Relaxed structures from a DFT study of these cases:
- a 2-atom Re cluster on bare wurtzite ZnO(10-10)
- a single Re adatom on bare wurtzite ZnO(10-10)
- a 3-atom Re cluster on bare wurtzite ZnO(10-10)
- a 4-atom Re cluster on bare wurtzite ZnO(10-10)
- a 5-atom Re cluster on bare wurtzite ZnO(10-10)
- a 6-atom Re cluster on bare wurtzite ZnO(10-10)

They can include metastable forms and reference structures, such as a clean host or a free molecule. Learned potentials proposed many of the starting structures, and made any amorphous part.

A slab (O64Re6Zn64, net moment 1.7 μB), relaxed in rev-vdW-DF2 with the first 64 atoms held:
134
Lattice="12.9027 0 0 0 10.3924 0 0 0 27.8" pbc="T T F"
O 1.607 1.972 2
O 4.833 1.972 2
O 8.059 1.972 2
O 11.284 1.972 2
O 1.607 7.168 2
O 4.833 7.168 2
O 8.059 7.168 2
O 11.284 7.168 2
Zn 1.607 0.163 2.344
Zn 4.833 0.163 2.344
Zn 8.059 0.163 2.344
Zn 11.284 0.163 2.344
Zn 1.607 5.359 2.344
Zn 4.833 5.359 2.344
Zn 8.059 5.359 2.344
Zn 11.284 5.359 2.344
Zn 3.22 2.578 2.815
Zn 6.446 2.578 2.815
Zn 9.671 2.578 2.815
Zn 12.897 2.578 2.815
Zn 3.22 7.774 2.815
Zn 6.446 7.774 2.815
Zn 9.671 7.774 2.815
Zn 12.897 7.774 2.815
O 3.22 4.541 2.964
O 6.446 4.541 2.964
O 9.671 4.541 2.964
O 12.897 4.541 2.964
O 3.22 9.737 2.964
O 6.446 9.737 2.964
O 9.671 9.737 2.964
O 12.897 9.737 2.964
O 3.22 1.941 4.765
O 6.446 1.941 4.765
O 9.671 1.941 4.765
O 12.897 1.941 4.765
O 3.22 7.137 4.765
O 6.446 7.137 4.765
O 9.671 7.137 4.765
O 12.897 7.137 4.765
Zn 3.22 5.179 4.878
Zn 6.446 5.179 4.878
Zn 9.671 5.179 4.878
Zn 12.897 5.179 4.878
Zn 3.22 10.376 4.878
Zn 6.446 10.376 4.878
Zn 9.671 10.376 4.878
Zn 12.897 10.376 4.878
Zn 1.607 2.556 5.675
Zn 4.833 2.556 5.675
Zn 8.059 2.556 5.675
Zn 11.284 2.556 5.675
Zn 1.607 7.752 5.675
Zn 4.833 7.752 5.675
Zn 8.059 7.752 5.675
Zn 11.284 7.752 5.675
O 1.607 4.53 5.758
O 4.833 4.53 5.758
O 8.059 4.53 5.758
O 11.284 4.53 5.758
O 1.607 9.726 5.758
O 4.833 9.726 5.758
O 8.059 9.726 5.758
O 11.284 9.726 5.758
O 8.049 1.942 7.6
O 1.599 1.952 7.593
O 4.807 1.952 7.62
O 11.279 1.95 7.58
Zn 1.626 5.175 7.633
Zn 11.256 5.17 7.632
O 4.847 7.133 7.607
O 8.089 7.146 7.623
O 11.274 7.144 7.594
O 1.594 7.154 7.615
Zn 1.644 10.366 7.616
Zn 11.258 10.364 7.623
Zn 4.85 5.141 7.67
Zn 8.043 5.159 7.668
Zn 8.042 10.342 7.66
Zn 4.865 10.354 7.656
Zn 6.438 2.567 8.54
Zn 9.676 2.589 8.51
Zn 12.885 2.601 8.508
Zn 3.227 7.757 8.516
Zn 6.466 7.759 8.546
O 0.008 9.719 8.514
Zn 3.183 2.579 8.559
O 3.207 4.56 8.646
O 12.894 4.578 8.588
Zn 9.706 7.747 8.611
Zn 12.859 7.74 8.565
O 3.227 9.741 8.616
O 9.676 9.734 8.609
O 6.447 4.547 8.669
O 9.679 4.57 8.653
O 6.447 9.742 8.669
Zn 0.024 0.041 10.293
O 9.662 1.95 10.406
O 12.846 2.001 10.389
Zn 12.889 5.187 10.429
Zn 3.352 0.007 10.478
O 6.421 1.936 10.494
O 3.131 1.972 10.508
Zn 9.591 5.207 10.545
O 3.225 7.134 10.482
O 6.476 7.133 10.506
O 12.809 7.167 10.514
Zn 9.581 10.364 10.481
Zn 3.274 5.14 10.552
Zn 6.443 5.148 10.65
O 9.766 7.173 10.565
Zn 6.461 10.348 10.646
Zn 4.797 2.72 11.18
Zn 8.061 2.724 11.163
Zn 1.57 7.783 11.18
Zn 4.856 7.93 11.174
Zn 8.107 7.92 11.207
O 11.342 9.792 11.316
O 1.639 9.744 11.38
Zn 11.232 2.378 11.49
O 1.578 4.643 11.532
O 4.813 4.556 11.525
O 8.076 4.556 11.517
O 11.294 4.708 11.542
O 4.821 9.766 11.52
O 8.088 9.768 11.515
Zn 1.514 2.34 11.568
Zn 11.289 7.689 11.81
Re 11.808 10.076 13.188
Re 1.125 10.107 13.287
Re 1.054 4.267 13.399
Re 11.733 4.289 13.387
Re 0.518 1.961 13.963
Re 11.142 1.959 14.022

A slab (O64Re6Zn64, net moment 2 μB), relaxed in PBEsol with the first 64 atoms held:
134
Lattice="12.9027 0 0 0 10.3924 0 0 0 27.8" pbc="T T F"
O 1.607 1.972 2
O 4.833 1.972 2
O 8.059 1.972 2
O 11.284 1.972 2
O 1.607 7.168 2
O 4.833 7.168 2
O 8.059 7.168 2
O 11.284 7.168 2
Zn 1.607 0.163 2.344
Zn 4.833 0.163 2.344
Zn 8.059 0.163 2.344
Zn 11.284 0.163 2.344
Zn 1.607 5.359 2.344
Zn 4.833 5.359 2.344
Zn 8.059 5.359 2.344
Zn 11.284 5.359 2.344
Zn 3.22 2.578 2.815
Zn 6.446 2.578 2.815
Zn 9.671 2.578 2.815
Zn 12.897 2.578 2.815
Zn 3.22 7.774 2.815
Zn 6.446 7.774 2.815
Zn 9.671 7.774 2.815
Zn 12.897 7.774 2.815
O 3.22 4.541 2.964
O 6.446 4.541 2.964
O 9.671 4.541 2.964
O 12.897 4.541 2.964
O 3.22 9.737 2.964
O 6.446 9.737 2.964
O 9.671 9.737 2.964
O 12.897 9.737 2.964
O 3.22 1.941 4.765
O 6.446 1.941 4.765
O 9.671 1.941 4.765
O 12.897 1.941 4.765
O 3.22 7.137 4.765
O 6.446 7.137 4.765
O 9.671 7.137 4.765
O 12.897 7.137 4.765
Zn 3.22 5.179 4.878
Zn 6.446 5.179 4.878
Zn 9.671 5.179 4.878
Zn 12.897 5.179 4.878
Zn 3.22 10.376 4.878
Zn 6.446 10.376 4.878
Zn 9.671 10.376 4.878
Zn 12.897 10.376 4.878
Zn 1.607 2.556 5.675
Zn 4.833 2.556 5.675
Zn 8.059 2.556 5.675
Zn 11.284 2.556 5.675
Zn 1.607 7.752 5.675
Zn 4.833 7.752 5.675
Zn 8.059 7.752 5.675
Zn 11.284 7.752 5.675
O 1.607 4.53 5.758
O 4.833 4.53 5.758
O 8.059 4.53 5.758
O 11.284 4.53 5.758
O 1.607 9.726 5.758
O 4.833 9.726 5.758
O 8.059 9.726 5.758
O 11.284 9.726 5.758
O 1.629 7.11 7.527
O 4.859 7.105 7.546
O 8.04 7.109 7.549
O 11.26 7.108 7.524
O 4.825 1.927 7.588
O 8.064 1.926 7.587
O 1.596 1.95 7.589
O 11.296 1.954 7.591
Zn 1.598 5.138 7.639
Zn 4.831 5.132 7.647
Zn 8.056 5.136 7.643
Zn 11.302 5.139 7.639
Zn 4.841 10.342 7.649
Zn 8.049 10.341 7.65
Zn 1.611 10.378 7.628
Zn 11.276 10.382 7.627
Zn 12.894 7.889 8.231
Zn 3.242 7.807 8.357
Zn 9.655 7.811 8.363
Zn 3.214 2.545 8.492
Zn 9.674 2.546 8.488
Zn 12.899 2.516 8.537
Zn 6.445 2.571 8.467
Zn 6.448 7.743 8.47
O 3.196 4.511 8.607
O 6.446 4.534 8.606
O 9.695 4.513 8.593
O 6.445 9.713 8.599
O 3.196 9.762 8.615
O 9.695 9.768 8.622
O 12.892 9.825 8.646
O -0.001 4.489 8.653
O 12.889 7.178 10.019
O 3.334 7.103 10.211
O 9.578 7.127 10.222
O 6.446 1.909 10.396
Zn 9.544 5.185 10.442
Zn 0.018 5.257 10.442
O 6.45 7.105 10.407
O 3.158 1.939 10.463
O 9.72 1.936 10.458
Zn 3.338 5.165 10.474
Zn 6.443 10.339 10.543
Zn 3.214 10.351 10.536
Zn 9.66 10.351 10.542
O -0.001 1.933 10.551
Zn 6.444 5.141 10.562
Zn 12.9 10.319 10.567
Zn 1.646 7.58 10.938
Zn 4.835 2.709 11.026
Zn 8.051 2.721 11.027
Zn 11.264 7.603 10.977
Zn 4.85 7.976 10.98
Zn 8.049 7.969 11.001
Zn 1.605 2.811 11.14
Zn 11.283 2.781 11.129
O 4.839 4.517 11.428
O 8.061 4.53 11.419
O 4.811 9.771 11.403
O 8.068 9.769 11.409
O 11.232 4.662 11.548
O 1.667 4.678 11.615
O 1.624 9.646 11.563
O 11.251 9.685 11.619
Re 11.694 6.024 12.992
Re 1.048 6.084 13.032
Re 1.097 8.538 13.181
Re 11.708 8.62 13.241
Re 10.989 7.179 14.988
Re 0.373 7.362 15.182

A slab (O64Re6Zn64, net moment 2 μB), relaxed in rev-vdW-DF2 with the first 64 atoms held:
134
Lattice="12.9027 0 0 0 10.3924 0 0 0 27.8" pbc="T T F"
O 1.607 1.972 2
O 4.833 1.972 2
O 8.059 1.972 2
O 11.284 1.972 2
O 1.607 7.168 2
O 4.833 7.168 2
O 8.059 7.168 2
O 11.284 7.168 2
Zn 1.607 0.163 2.344
Zn 4.833 0.163 2.344
Zn 8.059 0.163 2.344
Zn 11.284 0.163 2.344
Zn 1.607 5.359 2.344
Zn 4.833 5.359 2.344
Zn 8.059 5.359 2.344
Zn 11.284 5.359 2.344
Zn 3.22 2.578 2.815
Zn 6.446 2.578 2.815
Zn 9.671 2.578 2.815
Zn 12.897 2.578 2.815
Zn 3.22 7.774 2.815
Zn 6.446 7.774 2.815
Zn 9.671 7.774 2.815
Zn 12.897 7.774 2.815
O 3.22 4.541 2.964
O 6.446 4.541 2.964
O 9.671 4.541 2.964
O 12.897 4.541 2.964
O 3.22 9.737 2.964
O 6.446 9.737 2.964
O 9.671 9.737 2.964
O 12.897 9.737 2.964
O 3.22 1.941 4.765
O 6.446 1.941 4.765
O 9.671 1.941 4.765
O 12.897 1.941 4.765
O 3.22 7.137 4.765
O 6.446 7.137 4.765
O 9.671 7.137 4.765
O 12.897 7.137 4.765
Zn 3.22 5.179 4.878
Zn 6.446 5.179 4.878
Zn 9.671 5.179 4.878
Zn 12.897 5.179 4.878
Zn 3.22 10.376 4.878
Zn 6.446 10.376 4.878
Zn 9.671 10.376 4.878
Zn 12.897 10.376 4.878
Zn 1.607 2.556 5.675
Zn 4.833 2.556 5.675
Zn 8.059 2.556 5.675
Zn 11.284 2.556 5.675
Zn 1.607 7.752 5.675
Zn 4.833 7.752 5.675
Zn 8.059 7.752 5.675
Zn 11.284 7.752 5.675
O 1.607 4.53 5.758
O 4.833 4.53 5.758
O 8.059 4.53 5.758
O 11.284 4.53 5.758
O 1.607 9.726 5.758
O 4.833 9.726 5.758
O 8.059 9.726 5.758
O 11.284 9.726 5.758
O 1.631 7.113 7.547
O 11.261 7.113 7.546
O 4.826 1.931 7.611
O 8.062 1.93 7.61
O 1.598 1.951 7.609
O 11.295 1.954 7.611
O 4.86 7.109 7.569
O 8.037 7.112 7.57
Zn 1.603 5.13 7.661
Zn 4.834 5.124 7.673
Zn 8.052 5.127 7.668
Zn 11.298 5.131 7.661
Zn 4.842 10.335 7.676
Zn 8.047 10.335 7.676
Zn 1.613 10.368 7.654
Zn 11.275 10.371 7.653
Zn 12.896 7.865 8.307
Zn 3.244 7.793 8.422
Zn 9.653 7.797 8.426
Zn 6.445 2.559 8.535
Zn 6.448 7.731 8.537
Zn 3.213 2.531 8.555
Zn 9.675 2.531 8.55
Zn 12.899 2.502 8.593
O 9.692 4.512 8.645
O -0.001 4.487 8.686
O 3.199 4.511 8.661
O 6.446 4.535 8.67
O 6.445 9.714 8.66
O 3.197 9.763 8.674
O 9.693 9.768 8.678
O 12.893 9.819 8.699
O 12.895 7.161 10.113
O 3.329 7.1 10.292
O 9.583 7.122 10.299
O 3.157 1.942 10.542
O 6.447 1.908 10.48
O 9.721 1.939 10.535
Zn 3.329 5.146 10.547
Zn 0.018 5.22 10.498
Zn 9.552 5.164 10.514
O 6.452 7.105 10.488
O -0.001 1.941 10.62
Zn 6.444 5.13 10.648
Zn 0.002 10.32 10.633
Zn 3.216 10.342 10.617
Zn 6.444 10.325 10.626
Zn 9.655 10.342 10.616
Zn 1.647 7.575 11.067
Zn 11.268 7.596 11.089
Zn 4.844 7.941 11.141
Zn 4.836 2.684 11.19
Zn 8.052 2.696 11.192
Zn 8.057 7.933 11.163
Zn 11.281 2.743 11.31
Zn 1.607 2.776 11.318
O 4.83 4.518 11.543
O 8.07 4.533 11.535
O 4.809 9.761 11.52
O 8.072 9.758 11.527
O 1.641 4.685 11.719
O 11.252 4.664 11.652
O 1.617 9.657 11.677
O 11.258 9.698 11.722
Re 11.693 6.026 13.128
Re 1.056 6.088 13.188
Re 1.1 8.553 13.324
Re 11.697 8.643 13.368
Re 10.955 7.201 15.123
Re 0.354 7.394 15.344
